DFT results

wurtzite GaN with 25% Mg and 12.5% Ta on the cation sublattice, σ = 0, single SQS configuration, Ga<sub>30</sub>Mg<sub>12</sub>Ta<sub>6</sub>N<sub>48</sub> | DFT (PBEsol) (remark: not checked against measurements) | piezoelectrically stiffened longitudinal sound velocity along the c axis: 6.60 km s⁻¹
single Sb-for-Al substitution 4.2 Å under the mixed Al–Ni termination of NiAl(110) | rev-vdW-DF2 | signed vertical distance of Sb above the clean slab's top atoms: -4.13 Å | Sb offset from the lattice site: 0.04 Å | distance between Sb and the closest Ni atom: 2.56 Å | distance between Sb and the closest Al atom: 2.94 Å | q<sub>Bader</sub>(Sb): -0.07 e | greatest distance moved by a host atom: 0.12 Å
hexagonal MoSi<sub>2</sub>, O substituting for Si (OSi), best-case growth conditions for incorporation, μ_O = -4.29 eV and μ_Si = -0.49 eV with the elemental standard states as zero | r²SCAN with HSE06 band edges + a hydrogenic model with r²SCAN's band mass (remark: an unsure finite-size correction; not checked against measurements) | E<sub>f</sub>(q = -1, E<sub>F</sub> = E<sub>VBM</sub>): 4.21 eV
diamond cubic Si in Fd-3m, Al at a substitutional site neighboring Al at a substitutional site (AlSi–AlSi), ground-state configuration in each charge state | HSE06 hybrid DFT | minimum eigenvalue of the elastic dipole tensor P(q = -1), electron chemical potential at the VBM (positive for a defect that expands the host): 2.0 eV | P<sub>2</sub> (principal elastic dipole components ordered P<sub>1</sub> ≤ P<sub>2</sub> ≤ P<sub>3</sub>, positive = expansive), q = -1, E<sub>F</sub> = E<sub>VBM</sub>: 9.2 eV | maximum eigenvalue of the elastic dipole tensor P<sub>ij</sub> for q = -1 and E<sub>F</sub> = E<sub>VBM</sub> (positive = expansive): 9.2 eV